Simulation summary

compound & symmetry & system & experiment & method & result \\
\hline
cubic HfNi5 & F-43m, cubic & - & a = 6.69 Å (fcc) & PBE & unit-cell edge length a 6.676 Å; mass density 10.54 g/cm³; mean nearest-neighbor separation 2.485 Å \\
trigonal Sn4Ge2Se3Te3 & P3m1, trigonal & +2.25% shear strain between [0001] and [11-20] & - & PET-OMat-S (machine-learned potential) & E(ε) − E(0) 1.006 meV per atom; shearing stress 0.482 GPa \\